Calculated properties

PBEsol on HSE06 geometries run on MgO, S-for-O substitution (S_O), charge +3, spin 1/2, about C1 symmetry, nucleus: Mg with 5 O at 1.91 to 2.17 Å and 1 S at 2.35 Å, 2.35 Å from the atom with the most spin (remark: this charge is never the stable one; the isotropic part lacks core polarization) finished: A_iso(²⁵Mg) = 1.22 MHz, axial component b of the ²⁵Mg hyperfine tensor (A∥ = A_iso + 2b) = -0.42 MHz